Calculated properties

Li2TlAsI6 (space group R-3), (11-20) surface, 10.8 Å film; HSE12s; calculated electronic band gap 2.52 eV
Co₂CuY₅ (space group Fmmm), neutral copper monovacancy (V_{Cu}), 32-atom supercell; HSE03; density of states within about 0.4 eV of the Fermi energy 0.874 states/eV per atom
γ-Cl₂Pd, sheet, number of layers: 2; rev-vdW-DF2; mh* (harmonic average over directions) 1.415 m0
GaAl2PSb2 (space group Cm), Te substituting for P, 1 in 6; HSE06 (remark: doubtful: it includes the strain energy of another functional's geometry); substitution energy E_sub 1.26 eV
Fe3Pt5Co2 (space group P2/m); PBEsol+DMFT; calculated electronic band gap 0.00 eV
Mg3Rh3Bi (space group R-3m), Ge substituting for Bi, 1 in 4; r2SCAN; a-axis length 8.795 Å; c 5.408 Å; doped-site bond distance d_avg, averaged over the 6 nearest neighbours 2.586 Å; relative change in mean atomic volume -2.492 %
HfCuGe2 (space group P4/nmm), (101) surface, 6.9 Å film; MS-B86bl; E_vac − EF 4.77 eV
Zr2AuZn (space group P4/mmm); PET-MAD-S 1.6 (machine-learned potential); G_Hill 26.88 GPa; Hill Young's modulus EH 74.42 GPa; C11 119.6 GPa; C12 98.23 GPa; C13 101.0 GPa; C33 129.5 GPa
CCaGe₂Mo₂ (space group P4/mmm), nitrogen on the carbon site (N_{C}), on 1 of 4 sublattice sites; r2SCAN; density of states within about 0.4 eV of the Fermi energy 0.464 states/eV per atom
Ba₃O₆Ti₂ (space group I4/mmm); r2SCAN; ΔHf -3.10 eV atom⁻¹
Br₄FeLi₂ (space group Cmmm); PBEsol; calculated widest DOS gap near the Fermi level EF 0.462 eV; calculated highest occupied to lowest unoccupied eigenvalue gap 0.000 eV
BiBrS (space group P2₁/m), sheet, number of layers: 3; PET-OMat-S+D3(BJ) (machine-learned potential); cleaving energy 0.24 J m-2
NaMnCl3 (space group R-3), (10-11) surface, 16.2 Å film; HSE06 (remark: doubtful: the result may have an error that comes from the set-up or the analysis); maximum local spin moment 4.619 μB
GeN₈Si₄Sn (space group I-4), neutral antisite silicon on the nitrogen sublattice (Si_{N}) (next to 2 Si), 28-atom supercell; B3LYP; calculated highest occupied to lowest unoccupied eigenvalue gap 1.479 eV; M_tot per cell 0.999 μB; maximum local spin moment 0.280 μB
Y2Sc12Se15S (space group P-4m2); PBEsol; density of states within about 0.4 eV of the Fermi energy 0.441 states/eV per atom
YHfIr2 (space group Immm); SG4; calculated electronic band gap 0.00 eV
ScPdIn2 (space group C2/m), (110) surface, 11.2 Å film; AM05; E_vac − EF 3.59 eV
GaMg₄SiSn₂Sr₄ (space group Pm); r2SCAN (remark: doubtful); energy relative to the composition-weighted average of Sr₂Mg₂SiSn and Sr₂Mg₂GaSn in their P21/m forms -1.597 meV per atom
MnRuSnTi (space group F-43m); PBEsol (remark: without LO-TO splitting); maximum zone-center phonon frequency (no LO-TO splitting) 241 1/cm
KSr2BiO5 (space group Immm); PBEsol; incompressibility 85 GPa
AsGa₃In₂P₄ (space group Cm); HISS+SOC; calculated electronic band gap 2.01 eV
CoO₄V (space group C2/m), (001) surface, 5.9 Å thick film; PBEsol+U; E_vac − EF 5.70 eV
C₄NbTa₂Ti (space group P4/mmm), neutral antisite titanium on the tantalum sublattice (Ti_{Ta}), 32-atom supercell; r2SCAN; density of states within about 0.4 eV of the Fermi energy 0.303 states/eV per atom
PPdTi, (001) film, thickness ≈ 11 Å, indices referred to the ordered cell, V substituted for the outermost Ti; PBEsol; average nearest-neighbor distance ⟨dNN⟩ 2.413 Å; distance between the outermost atomic planes 9.228 Å; nearest-neighbor distance between a substituted site and the rest of the film 2.379 Å